Computed values

HSE run on CeSn3O8 (Pm-3m) (remark: doubtful: the cell and its end members may not have kept one structure) finished: energy relative to the composition-weighted average of CeO2 and SnO2 in their Fm-3m forms = 98.73 meV per atom